HSE06 run on BaMnP (P4/nmm) (remark: doubtful: it relaxed to a cell whose proportions differ from the given one's by over 8%) finished: net magnetic moment μ = 1.34 Bohr magnetons per atom
SOGGA run on monoclinic Sc2NbVO7 (Cm, no. 8) finished: net magnetic moment μ = 0.18 Bohr magnetons per atom
HSE06 run on rhombohedral NiRhF6 (R-3, no. 148), +1.2% isotropic strain within the (0001) plane finished: net magnetic moment μ = 0.38 Bohr magnetons per atom
r2SCAN run on cubic ZrCoCuZn (F-43m, no. 216) finished: net magnetic moment μ = 0.42 Bohr magnetons per atom